Calculated properties

osbornite (titanium(III) nitride), +1.2% shear, axes [001] and [110] / PBEsol+DMFT / max. long-lived d moment (PM state) 0.100 μ_B / largest unscreened (instantaneous) d-shell local moment 1.427 μ_B / quasiparticle mass enhancement 1.188
RhAgCs<sub>2</sub>H<sub>6</sub> in No. 164 / PBEsol+DMFT / max. long-lived d moment (PM state) 0.048 μ_B / largest unscreened (instantaneous) d-shell local moment 1.067 μ_B
W3VGeSi7 in P4mm / PBEsol+DMFT / max. long-lived d moment (PM state) 0.188 μ_B / largest unscreened (instantaneous) d-shell local moment 1.826 μ_B / quasiparticle mass enhancement 1.108
FeTlS<sub>2</sub> in No. 12 / PBEsol+DMFT (remark: not the ground state) / max. long-lived d moment (PM state) 0.680 μ_B / largest unscreened (instantaneous) d-shell local moment 1.948 μ_B / quasiparticle mass enhancement 1.642